Mg2MnSnO6 (space group P-31c) / r2SCAN+U+rVV10 / net spin moment 0.00 μ_B/atom
orthorhombic CoMoF$_{7}$ (space group Imma) / HSE06+D3 / calculated E$_{g}$ (direct) 2.42 eV / crystallographic density D$_{x}$ 3.49 g/cc